Calculated properties

We ran r²SCAN+rVV10 on an unsupported (100) nanosheet comprising 6 cationic layers of orthorhombic Pbcn-Hf$_{0.5}$Zr$_{0.5}$O$_{2}$ (indexed on a 4.9 × 5.7 × 5.2 Å cell, Hf and Zr in alternate planes, at +1.5% biaxial strain, bare) (remark: not checked against measurements) and found that its ⟨M–O⟩ bond length of 2-coordinated surface O atoms is 1.96 angstrom, its average Bader charge on surface O atoms bonded to 2 cations is -1.22 e, its ⟨M–O⟩ bond length of 3-coordinated surface O atoms is 2.08 angstrom and its average Bader charge on surface O atoms bonded to 3 cations is -1.32 e. We ran rev-vdW-DF2 on SiHOC(CH$_{3}$)(CHC(CH$_{3}$)(O)) on the Co/Si-terminated CoSi(100) surface and found that its net atoms-in-molecules (AIM) charge of the adsorbate is -0.61 e, its work function change upon adsorption at one adsorbate per 1.17 nm² is -0.51 eV and its ω$_{max}$ of the adsorbate (harmonic) is 3068 cm-1. When RuO(CH$_{2}$CHCH$_{2}$)* on Ru(0001) is calculated with rev-vdW-DF2, the net atoms-in-molecules (AIM) charge of the adsorbate is -0.66 e, the work function change upon adsorption at one adsorbate per 1.02 nm² is -0.68 eV and the ω$_{max}$ of the adsorbate (harmonic) is 3032 cm-1. When rutile-structured TiO$_{2}$ with Ti-site co-substitution of 2 In and 1 W per 8-f.u. supercell (lowest arrangement found, stress-free, space group Imm2, the ideal rutile cell's axes a ≤ b) is calculated with PBEsol (remark: not checked against measurements), the lattice parameter a is 4.719 angstrom, the b-axis length is 4.719 angstrom, the lattice parameter c is 3.044 angstrom, the cell volume divided by the number of formula units is 33.87 Å^3 and the maximum angular distortion of the unit cell from 90° is 2.4 degrees. We ran harmonic transition-state theory on RPBE//rev-vdW-DF2 on the reaction CH3CHCHC(CH3)O* → CH3CCHC(CH3)O* + H* on Al/Ni-terminated NiAl(110) and found that its log10 k$_{b}$ (s⁻¹ per site, unit coverages) at 300 °C is 10.2 and its log10 of the reactive uptake coefficient per gas-surface collision at T = 300 °C is -14.9. When H_i in a-Ga$_{2}$O$_{3}$ (180-atom sample no. 1, Fermi level at the conduction band minimum, against ½H2) is calculated with DD-PBE0 (remark: a learned potential made the glass; the activation energy is too high, to judge by measurements), the E$_{f}$ + E$_{m}$ (lowest formation energy, long-range migration barrier), q = +1 is 1.83 eV. When layered hexagonal phase of Al$_{0.75}$Sc$_{0.25}$N with a boron cation fraction of 8.33%, constrained to stay flat (clamped to the wurtzite phase's (0001) plane at 0% biaxial strain, one quasi-random Al32Sc12B4N48 cell) is calculated with HSE06 on r²SCAN+rVV10 geometries (remark: not checked against measurements), the valence band maximum relative to that of the wurtzite film, aligned at the anions is 0.24 eV and the conduction band minimum relative to that of the wurtzite film, aligned at the anions is -0.16 eV. We ran optB88-vdW//rev-vdW-DF2 on *NH$_{3}$ → *NH$_{2}$ + *H on Rh(111) predosed with nitrogen to 6.0 atoms nm⁻² (1.01 nm² cell) (remark: the same calculation in rev-vdW-DF2 missed its lab check on clean surfaces' barriers; the layer has a lower arrangement that the search missed) and found that its energy barrier for the surface reaction from the adsorbed initial state is 1.86 eV, its saddle-point energy with respect to the gaseous reactant is 0.47 eV and its transition-state energy relative to that on the clean surface, both referenced to the gas phase is 0.17 eV.